When tetragonal MnNi6As [P4/mmm] is calculated with r²SCAN, the electrons per atom (filled shells, As 4p) is 3.8 and the band centre from the Fermi level (filled shells, As 4p) is -5.72 eV.